At the transition-state theory on rev-vdW-DF2//r2SCAN+rVV10 level, HfCl4 adsorbed on chlorinated (-111) surface of monoclinic HfO2 with terminal and bridging Cl coverages of 2.3 and 6.9 nm⁻², respectively (simulation cell cross-section 1.31 nm²) (remark: not checked against measurements; includes the strain of a crowded layer) shows a log10 of the rate constant of molecular desorption in s⁻¹ (150 °C) of 12.3. At the HSE06 on r2SCAN+rVV10 geometries level, polar orthorhombic (Pca21) ZrO2 with Ba on 3.12% of the cation sites and compensating vacancies on 1.56% of the O sites (clamped to the polar phase's (001) plane at -1% biaxial strain, in its own lowest orientation, one quasi-random Zr31BaO63 cell) (remark: not checked against measurements) shows a highest filled level relative to the polar Pca21 film's (aligned at the anions) of 0.00 eV and a lowest empty level relative to the polar Pca21 film's (aligned at the anions) of 0.00 eV. According to r2SCAN, wurtzite AlN with Mg on 8.33% of the cation sites and Ti on 8.33% of the cation sites ((0001) film at 0% biaxial strain, one quasi-random Al40Mg4Ti4N48 cell, single domain) (remark: the same calculation in r2SCAN+rVV10 missed its lab check) has a piezoelectric constant d33,f of a clamped film (along its normal) of 5.68 pm/V. According to ωB97M-V/SMD//B3LYP-D4, the cleavage of the Ge–O bond by HF in water for the Ge(OH)2F-OSiH3 cluster model of oxidized SiGe (microsolvated by 3 extra waters, 1 mol/L etchant, associative route) (remark: this method missed its lab check) has an electronic energy of the third intermediate relative to the separated reactants (adduct) of -44.8 kJ/mol, an electronic energy of the fourth transition state relative to the separated reactants (H transfer) of -43.5 kJ/mol, an electronic energy of the fourth intermediate relative to the separated reactants (adduct) of -51.7 kJ/mol, an electronic energy of the fifth transition state relative to the separated reactants (Ge-O breaks) of -42.1 kJ/mol and an electronic energy of the product complex relative to the separated reactants of -60.9 kJ/mol. At the RPBE level, a single Ni adatom on Ni(111) with the in-plane lattice expanded by 1.5% in both directions shows a distance to the nearest Ni atom (at its lowest site) of 2.33 Å, a height above the clean surface's outermost atom (at its lowest site) of 1.80 Å, a Bader charge (at its lowest site) of 0.06 e, a magnitude of its Hirshfeld spin moment (at its lowest site) of 0.90 μB and an energy in the hcp hollow less that in the fcc hollow of 0.002 eV. At the PBEsol level, the band of the symmetric C-H stretch of CH3 bonded to Si (3 modes per cell) at the reacting site after the step O-H* + SiMe3(OEt) → O-SiMe3* + EtOH on OH-terminated amorphous SiO2 (4.1 OH nm⁻²) (supercell cross-section 1.5 nm²) (remark: one small patch, and a learned potential made the glass; the product may have lower forms) shows a mean length of the stretching bonds of 1.104 Å. At the optB88-vdW//rev-vdW-DF2 level, the elementary step *MoH → *Mo + *H on Mo(111) (remark: this method puts whole depositions too far uphill) shows a reaction energy (each species adsorbed separately) of 0.06 eV. At the HSE06 on r2SCAN geometries level, an O atom (bonded to 2 In, 1 Ga and 1 Zn; 2.81 Å from the defect) at interstitial H (charge -1; as H on metal; nearest metals Ga at 1.6 Å, Zn at 1.9 Å, Zn at 2.3 Å, In at 3.0 Å and Zn at 3.2 Å) in amorphous mixed oxide of indium, gallium and zinc in the atomic proportions 1:1:2 (remark: such values missed their lab check; a learned potential made the glass; usually not the lowest form at this charge; includes a lasting rearrangement of the glass) shows a quadrupole coupling C_Q of ¹⁷O of -2.17 MHz. According to PBEsol at r2SCAN's lattice, the (Ge_{Al} + C_{O}) complex in α-Al2O3 (R-3c) (charge -1, C1 symmetry, local vibrational mode: the 2nd highest of 2) (remark: its lab check passed, but had no case like this) has a harmonic wavenumber of 935 cm-1. At the r2SCAN + Boltzmann transport with a constant mean free path level, Ni3Ti-type Pd3Hf (r2SCAN lattice parameters and atomic positions) (remark: this method missed its lab check; the bands' parts of the mean Hall coefficient nearly cancel, so unequal scattering could change even its sign) shows an apparent carrier density from the size of the mean Hall coefficient at 295 K of 1.72 ×10²² cm⁻³ and a Hall mobility at 295 K per nm of mean free path of 0.981 cm²/(V s). According to HSE06, Hf on In's site next to Li on Zn's site in InGaZnO4 (P2/m) (with its cations ordered, in its lowest form at each charge) (remark: the pair may not be bound; not checked against measurements) has a relaxation volume (charge +2, Fermi level at the valence band top) of 3.8 Å³ and a relaxation volume (charge +2, Fermi level at the conduction band bottom) of 11.1 Å³. According to RPBE ΔSCF on r2SCAN+rVV10 geometries, an O atom (bonded to C and Hf, and to Ru of the surface; one of 3 alike) of intact adsorbed Hf(OMe)4 on bare Ru(0001) (coverage 0.99 per nm²) (remark: not checked against measurements) has a core-level O 1s binding-energy shift (relative to O bonded to C and Hf in gaseous Hf(OMe)4, after adding the adsorbate-free surface's work function) of -0.79 eV.